Simulation summary

Formula, Space group, Functional, Result
CuNa4O6Te, C2/c, r2SCAN+U, Cu-site Vzz -9.47 ×10²¹ V/m²; ηQ(Cu) 0.31; Cu quadrupolar coupling magnitude 50.4 MHz; highest ν_NQR(Cu) 25.6 MHz; Te-site Vzz 8.22 ×10²¹ V/m²; ηQ(Te) 0.16
F12Ni3PdRb2, R-3m, r2SCAN+U, onset of opposite-spin states below the top of the valence band 0.23 eV; conduction band edge splitting ΔEc between spin channels 0.02 eV